Computed values

Formula, Symmetry, Case, Method, Energy relative to the unstrained cell [meV/atom], Shear stress [GPa]
FePdAs2Se2, P21, +1.5% shear strain between [100] and [010], DFT-PBEsol, 0.814, 1.043
monoclinic ordered BiI0.5Br0.5, "Cm, monoclinic", +4.5% [100]/[010] shear strain, PET-MAD-S 1.6+D3(BJ) (machine-learned potential), 2.750, 0.507